First-principles data

With r²SCAN, we obtain for La4MgRu (F-43m) an interband imaginary permittivity ε″ at 0.5 eV of 108, an interband imaginary permittivity ε″ at 0.75 eV of 72, an interband imaginary permittivity ε″ at 1 eV of 57, an interband imaginary permittivity ε″ at 1.25 eV of 40, an interband imaginary permittivity ε″ at 1.5 eV of 31 and an interband imaginary permittivity ε″ at 2 eV of 21.